{"formula": "alpha-copper(II) pyrophosphate", "sg": "C2/c, #15", "xc": "r2SCAN shifted to the HSE06 gap", "refractive index at 589 nm in a direction 27° from the a axis": 1.64, "index of refraction at 589 nm for light polarized 48° from the c-axis": 1.83, "nb(589 nm)": 1.85}
{"formula": "TaW₄Mo", "sg": "P3̄m1, #164", "xc": "DFT (r2SCAN)", "E_f [eV per atom]": -0.08}
{"formula": "Na₆MgF₈", "sg": "Fm3̄m, #225", "xc": "DFT (r2SCAN)", "E_f [eV per atom]": -3.13}
{"formula": "MgZr₆O₁₂", "sg": "R3̄, #148", "xc": "DFT (r2SCAN)", "average QTAIM charge of Mg [e]": 1.76, "average QTAIM charge of Zr [e]": 2.52, "average QTAIM charge of O [e]": -1.41}
{"formula": "hexagonal CsMgPO₄·6H₂O", "xc": "hybrid DFT (HSE06)", "theoretical band gap [eV]": 6.81}
{"formula": "BaIn₂HfF₈", "sg": "P2/m, #10", "xc": "r2SCAN+SOC", "VB spin splitting [meV]": 0.00, "spin-splitting parameter α of the valence band [eV Å]": 0.00, "SOC-induced conduction-band spin splitting [meV]": 0.00, "conduction band spin splitting parameter αc [eV Å]": 0.00}
{"formula": "Y₂RhSi₂", "sg": "C2/m, #12", "xc": "DFT (r2SCAN)", "net spin moment [μB/atom]": 0.12}
{"formula": "Ca₂BN₂", "sg": "I4/mmm, #139", "xc": "DFT (r2SCAN)", "electric field gradient Vzz at Ca [×10²¹ V/m²]": 5.62, "asymmetry parameter of the electric field gradient at Ca": 0.00, "magnitude of CQ(Ca) [MHz]": 5.55, "highest NQR transition frequency for Ca [MHz]": 1.19, "electric field gradient Vzz at B [×10²¹ V/m²]": -3.71, "asymmetry parameter of the electric field gradient at B": 0.00}